AgAlSiO4 (I-4); r²SCAN (remark: without LO-TO splitting); highest phonon wavenumber at q = 0 (without LO–TO splitting): 978 1/cm